## GaP [R-3m]
PBE+D4 results
relative energy vs. the sphalerite-type polymorph: 136.9 meV atom⁻¹

## SiC [P63/mmc]
GFN1-xTB (tight binding) results
relative energy vs. the sphalerite-type polymorph: 868.1 meV atom⁻¹

## wurtzite BeSe
DFT-PBEsol results
relative energy vs. the sphalerite-type polymorph: 5.28 meV atom⁻¹

## rock-salt ZnS
DFT-PBE results
relative energy vs. the sphalerite-type polymorph: 318.1 meV atom⁻¹

## GaN [R-3m]
PET-OMAD-S (machine-learned potential) results
relative energy vs. the sphalerite-type polymorph: 538.2 meV atom⁻¹

## rock-salt AlAs [Fm-3m]
WC results
remark: doubtful: it includes the strain energy of another functional's geometry
relative energy vs. the sphalerite-type polymorph: 212.9 meV atom⁻¹

## wurtzite CdS
DFT (LDA) results
remark: doubtful: it includes the strain energy of another functional's geometry
relative energy vs. the sphalerite-type polymorph: -0.68 meV atom⁻¹

## ZnSe [P4/nmm]
DFT (LDA) results
relative energy vs. the sphalerite-type polymorph: 178.2 meV atom⁻¹